HSEsol+SOC gives a (11-20)-oriented surface of As<sub>3</sub>Ga<sub>3</sub>InP in R3m (film thickness 6.1 Å) an ionization potential of 5.50 eV.

BEEF-vdW gives a (010)-oriented surface of AsMo<sub>2</sub>P<sub>3</sub> in Cm (film thickness 6.3 Å) a density of states within about 0.2 eV of the Fermi energy of 0.842 states/eV per atom.

PET-OMat-S (machine-learned potential) predicts that C<sub>2</sub>Cr<sub>2</sub>V in Cmc2<sub>1</sub> has a G<sub>VRH</sub> of 139.5 GPa, a Hill-averaged Young's modulus of 358.9 GPa, a max. Γ phonon freq. (computed cell) of 729.7 1/cm, an enthalpy of mixing ΔH<sub>mix</sub> from the Cmcm end members Cr<sub>3</sub>C<sub>2</sub> and V<sub>3</sub>C<sub>2</sub> of -10.82 meV atom⁻¹, a Poisson's ratio (Voigt–Reuss–Hill average) of 0.286 and an aggregate compressional wave velocity V<sub>P</sub> of 8.503 km s⁻¹.

DFT (r2SCAN) gives LiNaTe<sub>2</sub>Zn in P3m1 a compression modulus of 28 GPa.